Computed values

Zr4Ag2O [Fd-3m] by r²SCAN → mass density 7.82 g/cm³, energy relative to the most stable decomposition products 50 meV atom⁻¹, cohesive energy per atom 5.35 eV per atom, DOS at the Fermi level 0.57 per eV per atom